Simulation summary

* orthorhombic CoCr3 (space group Cmcm): r2SCAN (remark: doubtful: it includes the strain energy of another functional's geometry) formation energy from the elements 0.17 eV/atom
* rhombohedral Ag3Cu (space group R-3m): PET-OMat-S (machine-learned potential) formation energy from the elements 0.07 eV/atom